Simulation summary

Sc4Mo2AsTe [#65] was studied in DFT (PBEsol), where its average volume per atom equals 20.2 A^3/atom.
Within DFT (r2SCAN), VMo2 [#139] is found to have a resistivity ρ at 300 K of 4.8 uOhm cm.
Within hybrid DFT (HSE06), MgZn5S4Se2 [#156] is found to have a calculated band gap of 2.81 eV.
Within SevenNet-l3i5 (machine-learned potential), In2CN2O2 [#194] is found to have an average volume per atom of 13.0 A^3/atom.